Computed values

Q: What does r2SCAN ΔSCF give for Mg<sub>Hf</sub>-Ta<sub>Hf</sub> in HZO (HfZrO<sub>4</sub>) in No. 7 (polar orthorhombic phase, Hf and Zr in alternate (001) planes, charge -1, atom: Ta with 7 O at 1.87 to 2.25 Å, part of the defect) (remark: such values missed their lab check, which had only other elements; the frozen core may make Ta's shifts 10 to 20% too large)?
A: The ΔE<sub>B</sub>(Ta 4f) relative to Ta_Hf (q = +1) is -0.41 eV, the initial-state Ta 4f binding-energy shift with respect to the Ta_Hf defect with charge +1 is -0.44 eV and the Ta 4f XPS shift due to final-state effects (referenced to tantalum substituting for hafnium in the +1 charge state) is 0.03 eV.

Q: What does PBEsol ΔSCF on r2SCAN geometries give for a Ta atom (bonded to 1 N at 1.88 Å and 4 O at 1.90 to 2.04 Å; bonded to the added N; 3.8 Å into the amorphous Ta2O5 from the electrode's outer plane) at N on O's site (2.0 Å into the amorphous Ta2O5 from the electrode's outer plane) in a stack of TiN(001)/amorphous Ta<sub>2</sub>O<sub>5</sub>/TiN(001) with an excess of 5.2 O atoms nm⁻² (remark: atoms' shifts narrowly missed their lab check; one small model of the interface; the shift's zero is unsure by a few tenths of an eV)?
A: The Ta 4f XPS peak shift toward higher binding energy relative to the mean line of defect-free a-Ta<sub>2</sub>O<sub>5</sub> at 3–5.5 Å from the metal is -0.68 eV, the initial-state part of the Ta 4f XPS chemical shift, measured from the mean line position 3–5.5 Å away from the metal in amorphous Ta<sub>2</sub>O<sub>5</sub> with the defect absent is -0.40 eV and the final-state component of the Ta 4f CLS vs. the mean line in defect-free a-Ta<sub>2</sub>O<sub>5</sub> at 3–5.5 Å from the metal is -0.28 eV.

Task: estimate the r2SCAN ΔSCF result for a Ta atom (bonded to 5 N at 2.21 to 2.26 Å and 1 Ta at 2.87 Å; 3.0 Å from the defect's centre; 2.1 Å into the electrode from the electrode's outer plane) at O on N's site (0.9 Å outside the electrode's outer plane) in a stack of TaN(001)/amorphous HfO<sub>2</sub>/TaN(001) with an excess of 4.8 O atoms nm⁻² (remark: atoms' shifts narrowly missed their lab check; one small model of the interface; the stack has a lower, rebuilt form).
Answer: Ta 4f binding energy shift with respect to the same atom without the defect -0.24 eV